First-principles data

According to transition-state theory on HSE06-D3(BJ)//r2SCAN+rVV10, the reaction [C4H9S]* + MoO2Cl2 → Cl* + [C4H9S]MoO2Cl at a full inhibitor layer of butanethiol (bound by BuSH + F* → C4H9S* + HF; 4.2 per nm²) on non-crystalline HfO₂ with an areal fluorine density of 6.7 atoms nm⁻² (1.19 nm² supercell, gas pressure 10 Pa) (remark: not checked against measurements; one patch of a glass that a learned potential made; the slab has a lower form; with estimated vibrations) has a −kB d ln k_des/d(1/T) of the gaseous product at 400 °C of 1.43 eV and a log10 of the desorption rate constant of the gaseous product in s⁻¹ at 400 °C of 9.0. According to transition-state theory on rev-vdW-DF2//r2SCAN+rVV10, the reaction C4H10O3P* → C4H9O3P + H* at a full inhibitor layer of butylphosphonic acid (bound by BuPO3H2 → PC4H10O3* + ½ H2; 4.8 per nm²) on bare platinum(111) (in-plane cell area 1.67 nm²) (remark: r2SCAN+rVV10 missed its lab check on layers' densities and losses; other bonds change too; the reference surface relaxed to a lower form) has a −kB d ln k_des/d(1/T) of the gaseous product at 250 °C of 2.26 eV and a log10 of the desorption rate constant of the gaseous product in s⁻¹ at 250 °C of -0.5. At the transition-state theory on optB88-vdW//r2SCAN+rVV10 level, the reaction N-H* + MoOCl4 → N-MoOCl3* + HCl on Si(100)-(2×1), with one NH2 and one H on each dimer, and every NH2 on the same side of the row (1.18 nm² cell, gas at 10 Pa) (remark: not checked against measurements; the adsorbed by-product has given its proton to another atom) shows a −kB d ln k_des/d(1/T) of the gaseous product at 250 °C of 1.05 eV and a log10 of the desorption rate constant of the gaseous product in s⁻¹ at 250 °C of 6.9. According to transition-state theory on HSE06-D3(BJ)//r2SCAN+rVV10, the reaction Ru(tmm)(CO)3 → C7H5O3Ru* + H* (by C-H scission, and then H2O leaves to the gas; Ru(tmm)(CO)3 = tricarbonyl(trimethylenemethane)ruthenium) at a full inhibitor layer of 3-hexyne (bound by hexyne + H* → C6H11*; 2.8 per nm²) on (0001) surface of wurtzite CoO bearing 5.7 bridging OH groups per square nanometre, representing cobalt native oxide (1.40 nm² supercell, gas pressure 10 Pa) (remark: not checked against measurements; with estimated vibrations) has a −kB d ln k_des/d(1/T) of the gaseous product at 250 °C of 1.19 eV and a log10 of the desorption rate constant of the gaseous product in s⁻¹ at 250 °C of 5.2. According to transition-state theory on optB88-vdW//r2SCAN+rVV10, the reaction [CH3O3S]* + Ru(tmm)(CO)3 → [CH3O3S]Ru(tmm)(CO)2* + CO (Ru(tmm)(CO)3 = tricarbonyl(trimethylenemethane)ruthenium) at a full inhibitor layer of methanesulfonic acid (bound by MeSO3H → CH3SO3* + ½ H2; 5.4 per nm²) on bare copper(111) (1.48 nm² supercell, gas pressure 10 Pa) (remark: not checked against measurements; the reference layer relaxed to a lower form; with estimated vibrations) has a −kB d ln k_des/d(1/T) of the gaseous product at 250 °C of 0.26 eV and a log10 of the desorption rate constant of the gaseous product in s⁻¹ at 250 °C of 12.0. At the transition-state theory on r2SCAN+rVV10 level, the reaction C3H9Si* + HNMe2 → C5H15NSi + H* (HNMe2 = dimethylamine) at a full inhibitor layer of (dimethylamino)trimethylsilane (bound by SiMe3(NMe2) + H* → SiC3H9* + C2H7N; 0.7 per nm²) on methylated amorphous SiO₂ with 2.8 Si-CH₃/nm² and 1.4 OH/nm² (model of SiOCH) (1.45 nm² supercell, gas pressure 10 Pa) (remark: this method missed its lab check on layers' densities and losses; one patch of a glass that a learned potential made; the slab may have a lower form) shows a −kB d ln k_des/d(1/T) of the gaseous product at 250 °C of 0.68 eV, a log10(A_des / s⁻¹) for the gaseous product at 250 °C of 18.2 and a log10 of the desorption rate constant of the gaseous product in s⁻¹ at 250 °C of 11.6. According to transition-state theory on ωB97M-V//r2SCAN+rVV10, the reaction MoO(OH)(acac)2* + H2 → MoHO(OH)(acac)* + Hacac on AlN(0001), with NH2 on three in four of the top Al atoms and NH3 on the rest, carrying the product of N-H* + MoO2(acac)2 → N-MoO(OH)(acac)2* (1.00 nm² supercell, gas pressure 10 Pa) (remark: not checked against measurements; the polar slab has an unscreened field; the precursor's own reaction is doubtful; with estimated vibrations) has a −kB d ln k_des/d(1/T) of the gaseous product at 250 °C of 0.94 eV and a log10 of the desorption rate constant of the gaseous product in s⁻¹ at 250 °C of 8.1. At the transition-state theory on ωB97M-V//r2SCAN+rVV10 level, the reaction [C2H5S2]* + Ru(tmm)(CO)3 → [C2H5S2]Ru(tmm)(CO)2* + CO (Ru(tmm)(CO)3 = tricarbonyl(trimethylenemethane)ruthenium) at a full inhibitor layer of 1,2-ethanedithiol (bound by ethanedithiol + NH2* → C2H5S2* + NH3; 3.4 per nm²) on a-Si₃N₄ with an areal density of 4.3 per nm² for NH₂ and 4.3 per nm² for NH (1.16 nm² supercell, gas pressure 10 Pa) (remark: not checked against measurements; its edge-sharing tetrahedra may be unusually reactive; one patch of a glass that a learned potential made; the reference layer relaxed to a lower form; the slab has a lower form; with estimated vibrations) shows a −kB d ln k_des/d(1/T) of the gaseous product at 250 °C of 0.14 eV and a log10 of the desorption rate constant of the gaseous product in s⁻¹ at 250 °C of 12.9. According to transition-state theory on optB88-vdW//r2SCAN+rVV10, the reaction [C4H9S]* + GaMe3 → Me* + [C4H9S]GaMe2 (GaMe3 = trimethylgallium) at a full inhibitor layer of butanethiol (bound by BuSH → C4H9S* + ½ H2; 5.6 per nm²), less one molecule per cell, on pristine TiN(100) (1.78 nm² supercell, gas pressure 10 Pa) (remark: not checked against measurements; in the adsorbed product the ligand only bridges to the surface; the reference layer relaxed to a lower form; the separated products may be too high; with estimated vibrations) has a −kB d ln k_des/d(1/T) of the gaseous product at 250 °C of 1.51 eV and a log10 of the desorption rate constant of the gaseous product in s⁻¹ at 250 °C of 5.9. According to transition-state theory on rev-vdW-DF2//r2SCAN+rVV10, the reaction C2H5O* + H2 → EtOH + H* at a full inhibitor layer of ethanol (bound by EtOH + OH* → C2H5O* + H2O; 4.7 per nm²) on non-crystalline Ta₂O₅ with 4.7 surface OH groups per square nanometer (1.27 nm² supercell, gas pressure 10 Pa) (remark: r2SCAN+rVV10 missed its lab check on layers' densities and losses; one patch of a glass that a learned potential made; the slab has a lower form; with estimated vibrations) has a −kB d ln k_des/d(1/T) of the gaseous product at 250 °C of 0.62 eV and a log10 of the desorption rate constant of the gaseous product in s⁻¹ at 250 °C of 11.8. According to transition-state theory on ωB97M-V//r2SCAN+rVV10, the reaction Ru(dmbd)(CO)3 → Ru(dmbd)(CO)2* + CO (Ru(dmbd)(CO)3 = tricarbonyl(2,3-dimethylbutadiene)ruthenium) on Si₀.₅Ge₀.₅(100)(2×1) at 1 ML H coverage (one H on each dimer atom) (1.22 nm² supercell, gas pressure 10 Pa) (remark: not checked against measurements; one random arrangement of the alloy; with estimated vibrations) has a −kB d ln k_des/d(1/T) of the gaseous product at 250 °C of 0.08 eV and a log10 of the desorption rate constant of the gaseous product in s⁻¹ at 250 °C of 11.7. At the transition-state theory on optB88-vdW//r2SCAN+rVV10 level, the reaction CH3O3S* + H2 → MeSO3H + H* at a full inhibitor layer of methanesulfonic acid (bound by MeSO3H → CH3SO3* + ½ H2; 5.9 per nm²) on bare Mo(110) (1.54 nm² cell, gas at 10 Pa) (remark: r2SCAN+rVV10 missed its lab check on layers' densities and losses; with estimated vibrations) shows a −kB d ln k_des/d(1/T) of the gaseous product at 250 °C of 1.24 eV and a log10 of the desorption rate constant of the gaseous product in s⁻¹ at 250 °C of 5.6. At the transition-state theory on optB88-vdW//r2SCAN+rVV10 level, the reaction Ru(chd)(C6H5)* + H2 → Ru(C6H5)(H2)* + chd (with the co-reactant's H-H bond parted) on Cu2O(100) with 5.6 bridging OH per nm² (a model of copper's native oxide), carrying the product of Ru(C6H6)(chd) → C12H13Ru* + H* (by C-H scission, and then H2O leaves to the gas, taking the surface's OH with it) (1.43 nm² supercell, gas pressure 10 Pa) (remark: not checked against measurements; the precursor's own reaction is doubtful; with estimated vibrations) shows a −kB d ln k_des/d(1/T) of the gaseous product at 250 °C of 0.71 eV and a log10 of the desorption rate constant of the gaseous product in s⁻¹ at 250 °C of 9.3. At the transition-state theory on ωB97M-V//r2SCAN+rVV10 level, the reaction C8H11O3Si* + H2 → C8H12O3Si + H* at a full inhibitor layer of trimethoxy(phenyl)silane (bound by SiPh(OMe)3 + H* → SiC8H11O2* + CH4O; 1.8 per nm²) on non-crystalline Al₂O₃ with 7.2 surface OH groups per square nanometer (1.11 nm² supercell, gas pressure 10 Pa) (remark: r2SCAN+rVV10 missed its lab check on layers' densities and losses; one patch of a glass that a learned potential made; other bonds change too; the slab has a lower form; with estimated vibrations) shows a −kB d ln k_des/d(1/T) of the gaseous product at 250 °C of 1.77 eV and a log10 of the desorption rate constant of the gaseous product in s⁻¹ at 250 °C of 4.1. According to transition-state theory on rev-vdW-DF2//r2SCAN+rVV10, the reaction Mo(NMe2)3* + H2 → MoH(NMe2)2* + HNMe2 on amorphous MoO3 with 4.1 OH per nm² (a model of molybdenum's native oxide), carrying the product of O-H* + Mo(NMe2)4 → O-Mo(NMe2)3* + HNMe2 (1.46 nm² supercell, gas pressure 10 Pa) (remark: not checked against measurements; a structure isn't fully relaxed; its electronic state is in doubt; one patch of a glass that a learned potential made; the precursor's own reaction is doubtful) has a −kB d ln k_des/d(1/T) of the gaseous product at 250 °C of 0.47 eV and a log10 of the desorption rate constant of the gaseous product in s⁻¹ at 250 °C of 12.7. At the transition-state theory on r2SCAN+rVV10 level, the reaction C6H9* + H2O → hexyne + OH* at a full inhibitor layer of 3-hexyne (bound by hexyne → C6H9* + ½ H2; 3.4 per nm²) on bare Co(0001) (1.47 nm² cell, gas at 10 Pa) (remark: this method missed its lab check on layers' densities and losses) shows a −kB d ln k_des/d(1/T) of the gaseous product at 250 °C of 1.28 eV, a log10(A_des / s⁻¹) for the gaseous product at 250 °C of 20.6 and a log10 of the desorption rate constant of the gaseous product in s⁻¹ at 250 °C of 8.3. At the transition-state theory on rev-vdW-DF2//r2SCAN+rVV10 level, the reaction O-H* + MoO2(acac)2 → O-MoO2(acac)* + Hacac (MoO2(acac)2 = bis(acetylacetonato)dioxomolybdenum) on m-ZrO₂(1̄11) hydroxylated with 4.5 bridging OH nm⁻² (1.33 nm² supercell, gas pressure 10 Pa) (remark: not checked against measurements; with estimated vibrations) shows a −kB d ln k_des/d(1/T) of the gaseous product at 250 °C of 0.68 eV and a log10 of the desorption rate constant of the gaseous product in s⁻¹ at 250 °C of 10.5. At the transition-state theory on optB88-vdW//r2SCAN+rVV10 level, the reaction C4H9S* + H2 → BuSH + H* at a full inhibitor layer of butanethiol (bound by BuSH → C4H9S* + H*; 5.1 per nm²) on clean (001) surface of C54-type TiSi₂ (1.57 nm² supercell, gas pressure 10 Pa) (remark: r2SCAN+rVV10 missed its lab check on layers' densities and losses; the slab has a lower form) shows a −kB d ln k_des/d(1/T) of the gaseous product at 250 °C of 1.52 eV and a log10 of the desorption rate constant of the gaseous product in s⁻¹ at 250 °C of 3.4. According to transition-state theory on rev-vdW-DF2//r2SCAN+rVV10, the reaction C11H26NSi* + H2O → C11H27NOSi + H* at a full inhibitor layer of (dimethylamino)dimethyl(octyl)silane (bound by SiMe2(nOct)(NMe2) → SiC11H26N* + CH3*; 1.3 per nm²) on bare tungsten(110) (1.48 nm² supercell, gas pressure 10 Pa) (remark: r2SCAN+rVV10 missed its lab check on layers' densities and losses; the reference surface relaxed to a lower form) has a −kB d ln k_des/d(1/T) of the gaseous product at 250 °C of 1.77 eV and a log10 of the desorption rate constant of the gaseous product in s⁻¹ at 250 °C of 4.7. At the transition-state theory on HSE06-D3(BJ)//r2SCAN+rVV10 level, the reaction Ge-H* + MoF6 → Ge-F* + MoHF5 on Ge(100)-(2×1) with H-Ge-Ge-H surface dimers (one H per dimer atom) (1.28 nm² supercell, gas pressure 10 Pa) (remark: not checked against measurements) shows a −kB d ln k_des/d(1/T) of the gaseous product at 250 °C of 0.66 eV and a log10 of the desorption rate constant of the gaseous product in s⁻¹ at 250 °C of 11.1. According to transition-state theory on ωB97M-V//r2SCAN+rVV10, the reaction Si-H* + Hf(NEtMe)4 → Si-Hf(NEtMe)3* + HNEtMe (Hf(NEtMe)4 = tetrakis(ethylmethylamido)hafnium) on 4H-SiC(0001), with one H on each top Si atom (1.56 nm² cell, gas at 10 Pa) (remark: not checked against measurements; on the hexagonally stacked one of this polytype's two terraces) has a −kB d ln k_des/d(1/T) of the gaseous product at 250 °C of 0.42 eV and a log10 of the desorption rate constant of the gaseous product in s⁻¹ at 250 °C of 11.9. According to transition-state theory on rev-vdW-DF2//r2SCAN+rVV10, the reaction Ru(dmbd)(CO)3 → Ru(dmbd)(CO)2* + CO (Ru(dmbd)(CO)3 = tricarbonyl(2,3-dimethylbutadiene)ruthenium) on hydroxylated hexagonal La2O3(0001), with 10.0 OH per nm² (1.20 nm² cell, gas at 10 Pa) (remark: not checked against measurements; the slab has a lower form; the surface has many forms, and lower ones may exist) has a −kB d ln k_des/d(1/T) of the gaseous product at 250 °C of 0.12 eV and a log10 of the desorption rate constant of the gaseous product in s⁻¹ at 250 °C of 12.7. According to transition-state theory on optB88-vdW//r2SCAN+rVV10, the reaction [C4H9S]* + MoCl5 → Cl* + [C4H9S]MoCl4 at a full inhibitor layer of butanethiol (bound by BuSH → C4H9S* + H*; 4.4 per nm²) on bare (010) surface plane of NiSi (Pnma indexing, shortest cell edge along b) (1.13 nm² supercell, gas pressure 10 Pa) (remark: not checked against measurements; each molecule is taken to wait as the bound ion; other bonds change too; the slab has a lower form; with estimated vibrations) has a −kB d ln k_des/d(1/T) of the gaseous product at 400 °C of 1.44 eV and a log10 of the desorption rate constant of the gaseous product in s⁻¹ at 400 °C of 8.6. At the transition-state theory on optB88-vdW//r2SCAN+rVV10 level, the reaction Ru(dmpd)* + H2 → RuH* + Hdmpd on amorphous WO3 with 4.1 OH per nm² (a model of tungsten's native oxide), carrying the product of O-H* + Ru(dmpd)2 → O-Ru(dmpd)* + Hdmpd (1.46 nm² supercell, gas pressure 10 Pa) (remark: not checked against measurements; a structure isn't fully relaxed; one patch of a glass that a learned potential made; the precursor's own reaction is doubtful) shows a −kB d ln k_des/d(1/T) of the gaseous product at 250 °C of 3.55 eV and a log10 of the desorption rate constant of the gaseous product in s⁻¹ at 250 °C of -14.2.